Calculated properties

Q: What does PET-OMat-S (machine-learned potential) give for Ba2Ni5Ge4 (C2/m) (-1.6% biaxial strain in the (010) plane)?
A: The energy relative to the unstrained cell is 4.498 meV/atom and the mean in-plane stress, positive in tension is -2.383 GPa.

Task: estimate the vdW-DF-cx result for ordered Mg$_{0.2}$Cd$_{0.8}$Se (I-4m2) (-1% [110] uniaxial strain).
Answer: energy relative to the unstrained cell 0.186 meV/atom and uniaxial stress, positive in tension -0.207 GPa

Task: estimate the SevenNet-l3i5 (machine-learned potential) result for Cu$_{2}$GaAlO$_{4}$ (P-3m1) ((0001) biaxial strain, ε$_{∥}$ = +2%, ε$_{⊥}$ = 0).
Answer: energy relative to the unstrained cell 8.249 meV/atom and mean in-plane stress, positive in tension 5.887 GPa

Task: estimate the CHGNet 0.3.0 (machine-learned potential) result for HfSiO$_{4}$ (F-43m) ((111) biaxial strain, ε$_{∥}$ = +2%, ε$_{⊥}$ = 0).
Answer: energy relative to the unstrained cell 13.28 meV/atom and mean in-plane stress, positive in tension 4.525 GPa

Q: What does MACE-MPA-0+D3(BJ) (machine-learned potential) give for In3GaTeSe3 (P3m1) (+1% uniaxial strain along [11-20])?
A: The energy relative to the unstrained cell is 0.511 meV/atom and the uniaxial stress, positive in tension is 0.538 GPa.

Task: estimate the SevenNet-0 (machine-learned potential) result for TiPdGe (P-62m) (biaxial ε$_{∥}$ = -3%, (0001) plane).
Answer: energy relative to the unstrained cell 11.06 meV/atom and mean in-plane stress, positive in tension -4.214 GPa

Task: estimate the DFT (PBE) result for ScGa$_{3}$Al$_{2}$N$_{6}$ (Cm) (uniaxial [100] strain of +1.5%, laterally clamped).
Answer: energy relative to the unstrained cell 2.192 meV/atom and uniaxial stress, positive in tension 4.110 GPa

Task: estimate the DFT (PBEsol) result for a freestanding sheet of MoS$_{2}$ (both in-plane lattice constants changed by +1.5%).
Answer: energy relative to the unstrained cell 6.244 meV/atom and mean in-plane stress, positive in tension 2.456 N/m

Q: What does rigid-ion Morse (force field) give for ordered Zr$_{0.25}$Ti$_{0.75}$O$_{2}$ (C222) (+1.5% [001] uniaxial strain)?
A: The energy relative to the unstrained cell is 1.857 meV/atom and the uniaxial stress, positive in tension is 3.262 GPa.

Q: What does PET-OMat-S+D3(BJ) (machine-learned potential) give for ordered Ge$_{2.5}$Si$_{0.5}$N$_{4}$ (R-3m) (biaxial ε$_{∥}$ = +1.5%, (0001) plane)?
A: The energy relative to the unstrained cell is 7.852 meV/atom and the mean in-plane stress, positive in tension is 8.169 GPa.

Task: estimate the PET-OMAD-S (machine-learned potential) result for GaSc3O6 (R3) (+2% biaxial strain in the (0001) plane).
Answer: energy relative to the unstrained cell 10.06 meV/atom and mean in-plane stress, positive in tension 7.144 GPa

Task: estimate the PET-OMat-S (machine-learned potential) result for Fe$_{3}$Co$_{3}$PtNi$_{5}$ (Pm) (uniaxial [001] strain of +2.4%, laterally clamped).
Answer: energy relative to the unstrained cell 5.842 meV/atom and uniaxial stress, positive in tension 6.599 GPa

Q: What does DFT-LDA give for GeSi2O6 (C222) (-2.25% uniaxial strain along [001])?
A: The energy relative to the unstrained cell is 1.701 meV/atom and the uniaxial stress, positive in tension is -1.545 GPa.

Q: What does DFT (PBE) give for a freestanding sheet of ZrSn$_{2}$S$_{6}$ (both in-plane lattice constants changed by -1%)?
A: The energy relative to the unstrained cell is 2.349 meV/atom and the mean in-plane stress, positive in tension is -0.859 N/m.

Q: What does MACE-MPA-0 (machine-learned potential) give for LaLuO$_{3}$ (P3m1) (biaxial ε$_{∥}$ = +1%, (0001) plane)?
A: The energy relative to the unstrained cell is 1.919 meV/atom and the mean in-plane stress, positive in tension is 2.080 GPa.

Q: What does PET-OMat-S (machine-learned potential) give for a freestanding sheet of GeSe (both in-plane lattice constants changed by +1.5%)?
A: The energy relative to the unstrained cell is 2.772 meV/atom and the mean in-plane stress, positive in tension is 0.663 N/m.

Task: estimate the rigid-ion Morse (force field) result for periclase (MgO) (biaxial ε$_{∥}$ = +4.5%, (111) plane).
Answer: energy relative to the unstrained cell 36.95 meV/atom and mean in-plane stress, positive in tension 12.83 GPa

Q: What does rigid-ion Morse (force field) give for Ba$_{3}$ZrTi$_{2}$O$_{9}$ (P4mm) (+0.5% [001] uniaxial strain) (remark: doubtful)?
A: The energy relative to the unstrained cell is 0.217 meV/atom and the uniaxial stress, positive in tension is 1.034 GPa.

Q: What does DFT (PBE) give for YAl$_{3}$O$_{6}$ (C2/m) (biaxial ε$_{∥}$ = -2.4%, (001) plane)?
A: The energy relative to the unstrained cell is 14.66 meV/atom and the mean in-plane stress, positive in tension is -8.329 GPa.

Q: What does GFN1-xTB (tight binding) give for B$_{2}$NP (R3m) (biaxial ε$_{∥}$ = +2%, (0001) plane)?
A: The energy relative to the unstrained cell is 10.08 meV/atom and the mean in-plane stress, positive in tension is 8.900 GPa.

Task: estimate the PET-OMat-S (machine-learned potential) result for HfTi$_{3}$AlN$_{3}$ (P-6m2) (+1% [11-20] uniaxial strain).
Answer: energy relative to the unstrained cell 1.112 meV/atom and uniaxial stress, positive in tension 2.919 GPa

Q: What does SevenNet-l3i5 (machine-learned potential) give for Cd5ZnS5Se (P2) (+1.5% uniaxial strain along [001])?
A: The energy relative to the unstrained cell is 0.579 meV/atom and the uniaxial stress, positive in tension is 0.495 GPa.

Task: estimate the PET-MAD-S 1.6 (machine-learned potential) result for ZrRuSi (P-62m) (biaxial ε$_{∥}$ = +3%, (11-20) plane).
Answer: energy relative to the unstrained cell 27.83 meV/atom and mean in-plane stress, positive in tension 8.972 GPa

Task: estimate the rigid-ion Morse (force field) result for NiAs-type BaO (P63/mmc) (-1% biaxial strain in the (0001) plane).
Answer: energy relative to the unstrained cell 1.363 meV/atom and mean in-plane stress, positive in tension -1.060 GPa